When the (100) Al8Cu4Y surface [I4/mmm, tetragonal] is calculated with DFT-r2SCAN, the E_surf is 1.09 J m-2.